Computed values

r2SCAN+rVV10 gives the polar Pca2₁ phase of HfO$_{2}$ with 6.25 cat.% Ca and compensating vacancies on 3.12% of O sites (Hf$_{30}$Ca$_{2}$O$_{62}$ SQS (one configuration), (001) film strained biaxially by -2%, collective polarization reversal, o-t-o path) a mean travel of the anions relative to the cations of 0.490 Å and an effective charge of an anion over its travel of -2.03 e.

r2SCAN+rVV10 predicts that polar orthorhombic (Pca21) Hf0.25Zr0.75O2 with La on 6.25% of the cation sites and compensating vacancies on 1.56% of the O sites (stress-free, one quasi-random Zr23Hf7La2O63 cell, uniform polarization reversal with the polar and spacer layers swapping roles) has a mean travel of the anions relative to the cations of 0.507 Å and an effective charge of an anion over its travel of -1.96 e.